crystal & case & functional & remark & result \\
\hline
AlN(0001), with three F for every four top Al atoms & C atom (bonded to 3 H and Si, and to Al of the surface) of intact adsorbed SiMe3(NMe2), coverage 1.00 per nm² & r2SCAN ΔSCF on r2SCAN+rVV10 geometries & its lab check passed, but had no case like this; the slab has an unscreened polarization field; the slab's own field lowers the top's lines by roughly 0.55 eV against the substrate's; a bond of the surface opens & C 1s core-level binding energy (CLBE, from the surface's pre-adsorption vacuum level, aligned to one measured peak) 290.38 eV \\
Si(100)-(2×1) with the dangling bond of each dimer atom saturated by H & gain peak (mostly the Si-H stretch of SiH bonded to three Si) in the infrared difference spectrum (after less before, reacting groups only, field normal to the surface, 20 cm-1 line width) of the step Si-H* + Ru(EtCp)(dmpd) → Si-Ru(EtCp)* + Hdmpd (dmpd = 2,4-dimethylpentadienyl), slab model with a cell area of 1.2 nm² & r2SCAN+rVV10 & the product may have lower forms & harmonic vibrational frequency 2137 cm^-1 \\
cyclic C(CH)CHCHCHCH adsorbed on the Rh(100) surface & - & optB88-vdW//rev-vdW-DF2 & the same calculation in rev-vdW-DF2 missed its lab check & ΔE_form (ref. CH4(g) and H2(g)) 4.74 eV \\
near-interface C_Si defect in SiO2/4H-SiC(1-100) & 0.3 Å from interface 1 in a-SiO2, coordinated by 1 C and 3 O & HSE06 & one site in one model & net spin moment of the cell at charge +1 1 μB; distance from the C atom to its nearest bonded neighbor, O, in the +1 charge state 1.271 Å; intrinsic atomic orbital charge, C atom, q = +1 0.80 e; Hirshfeld spin population of the most spin-polarized atom, C, charge state +1 0.55 μB \\
intermediate (IM) on the aqueous-phase pathway for Ge–O bond breaking by HF in the Ge(OH)3-OGe(OH)3 cluster model of GeO2 & no further explicit waters, etchant at 1 mol/L, associative path; at this point: adduct & ωB97M-V/SMD//B3LYP-D4 & - & WBI(Ge–O_leaving) 0.71; q_IAO(central Ge) 1.79 e; IAO atomic charge on the departing O atom -0.94 e; Wiberg bond index of the newly formed Ge–F bond 0.54 \\
amorphous indium gallium zinc oxide with an atomic ratio of In:Ga:Zn = 1:3:6 & O atom (bonded to 4 Zn; 3.30 Å from the defect) at an O vacancy (charge 0; the missing O was bonded to 1 Ga and 3 Zn; nearest metals Zn at 1.7 Å, Zn at 1.7 Å, Zn at 1.9 Å, Ga at 2.1 Å and Ga at 3.3 Å) & LAK on r2SCAN geometries & such values missed their lab check; a learned potential made the glass; the sign means little, as η is near 1 & ¹⁷O quadrupole coupling constant (C_Q) -2.37 MHz \\
a single V adatom on Al(100) & - & transition-state theory on r2SCAN+rVV10 & this method missed its lab check on barriers; the prefactor is assumed, and may be tenfold off & exchange frequency per pathway with a surface atom at 25 °C 78000 s⁻¹; exchange frequency per pathway with a surface atom at 100 °C 2.8e+06 s⁻¹; exchange frequency per pathway with a surface atom at 250 °C 1.7e+08 s⁻¹; exchange frequency per pathway with a surface atom at 400 °C 1.6e+09 s⁻¹ \\
monoclinic HfO2 & La_Hf–C_O center, charge +2, spin 1/2, on the O site with 3 Hf at a mean 2.08 Å, about C1 symmetry, nucleus: La with 7 O at 2.23 to 2.90 Å, part of the defect, 3.22 Å from the atom with the most spin & DD-PBE0 on HSE06 geometries & - & N↑ − N↓ in the atom's Voronoi cell 0.012 electrons \\